compound	space group	case	method	remark	γ_surf [J/m2]
Sr2GaAl	R3m	(0001) surface	r²SCAN	-	0.35
RbCa2Au4	Immm	(114) surface	r²SCAN	-	0.52
monoclinic hafnium titanate (HfTiO4)	P2/c, #13	(110) facet	r²SCAN	perhaps lowered by a distortion	1.42
(100) orthorhombic InMo2O6Ti surface	Amm2, #38	-	r²SCAN	-	0.10
(110) cubic hafnium tungstate surface	-	-	r²SCAN	-	0.71
Ag5MgBeAl5Te12	P1	(-111) surface	r²SCAN	-	0.34
(111) triclinic AsGe16MoSi31Sn15 surface	P1, #1	-	r²SCAN	may be polar	1.07
(101) tetragonal As2Mo5Si surface	I4/mcm, #140	-	r²SCAN	-	1.41
(C3AsN3F8)3(C3AsN3IF7)	P1	(001) surface	r²SCAN+rVV10	-	0.06
(100) tetragonal Al3Co4Ta surface	I4/mmm, #139	-	r²SCAN	-	2.40
Zr3In	Pm-3n	(211) surface	r²SCAN	-	1.68
(110) tetragonal BaHgSe2 surface	I4/mcm, #140	-	r²SCAN+rVV10	-	0.54
Cs2(SH)(SeH)	P42/m	(101) surface	r²SCAN+rVV10	-	0.24
BiRhS	P213	(110) surface	r²SCAN	-	1.05
(310) tetragonal GeTe5Zn4 surface	I-4, #82	-	r²SCAN+rVV10	-	0.38
Ag2SiO3	C2/c	(100) surface	r²SCAN	-	0.64
BeF2	Cm	(100) surface	r²SCAN+rVV10	-	0.28
(100) chalcopyrite zinc tin diphosphide surface	-	-	r²SCAN+rVV10	-	0.97
(114) tetragonal AlPt2Zn surface	I4/mmm, #139	-	r²SCAN+rVV10	-	1.80
In31NbSe32	R3m	(0001) surface	r²SCAN+rVV10	-	0.13
(111) tetragonal AcC2Ni surface	P4/nmm, #129	no spin	r²SCAN	-	0.49
(110) orthorhombic CaNiSi2 surface	Cmcm, #63	no spin	GGA-PBEsol	-	1.21
(10-10) hexagonal Ca3Li3Pd2Rh surface	P-62m, #189	-	r²SCAN+rVV10	-	0.68
(100) orthorhombic As2Ga4O9 surface	Cccm, #66	-	r²SCAN	-	0.84
LiGaSiO4	Imma	(011) surface	r²SCAN	-	1.21
ErMgPd	P-62m	(0001) surface	r²SCAN	-	1.15
monoclinic disilver oxalate (AgCO2)	P21/c, #14	(10-1) facet	r²SCAN	-	0.59
(112) tetragonal Ge3NdNi surface	I4mm, #107	no spin	r²SCAN	-	0.87
(001) orthorhombic B4SbTa4 surface	Immm, #71	-	r²SCAN	-	0.03
zircon (ZrSiO4)	-	(100) facet	r²SCAN	-	1.08
(111) B33 HfPt surface	Cmcm, #63	-	r²SCAN	-	1.72
(10-1) monoclinic Ga2MgNa4O8Sn surface	P2/m, #10	-	r²SCAN+rVV10	-	0.95